amorphous In-Ga-Zn oxide (In:Ga:Zn = 2:1:1), O vacancy holding two H (charge +1; as two H on metals; the missing O was bonded to 1 In, 1 Ga and 1 Zn; nearest metals Zn at 1.7 Å, Ga at 2.0 Å, In at 2.3 Å, Ga at 2.8 Å and Zn at 3.6 Å) / HSE06 hybrid DFT (remark: not checked against measurements; a learned potential made the glass; the structure isn't a minimum in HSE06) / energy relative to the mean of the two neighbouring charge states (positive if this form is never stable): 2.44 eV
non-crystalline Ga$_{2}$O$_{3}$, O vacancy holding one H (charge 0; as H on metal; the missing O was bonded to 4 Ga; nearest metals Ga at 1.6 Å, Ga at 2.0 Å, Ga at 2.2 Å, Ga at 2.2 Å and Ga at 3.3 Å) / HSE06 hybrid DFT (remark: not checked against measurements; a learned potential made the glass; it may ionize in a larger cell) / energy relative to the mean of the two neighbouring charge states (positive if this form is never stable): 0.65 eV
amorphous In-Ga-Zn oxide (In:Ga:Zn = 1:3:2), O vacancy holding one H (charge 0; as H on metal; the missing O was bonded to 1 In, 1 Ga and 1 Zn; nearest metals Zn at 1.9 Å, In at 2.2 Å, Ga at 2.9 Å, Zn at 3.3 Å and Zn at 3.7 Å) / HSE06 hybrid DFT (remark: not checked against measurements; a learned potential made the glass) / energy relative to the mean of the two neighbouring charge states (positive if this form is never stable): 1.50 eV
amorphous InGaZnO4 (cooled at 270 K/ps), O vacancy (charge +1; the missing O was bonded to 1 In and 3 Zn; nearest metals In at 1.8 Å, Zn at 2.2 Å, Zn at 2.4 Å, Zn at 2.5 Å and Ga at 3.5 Å) / HSE06 hybrid DFT (remark: not checked against measurements; a learned potential made the glass; it may ionize in a larger cell) / energy relative to the mean of the two neighbouring charge states (positive if this form is never stable): 1.22 eV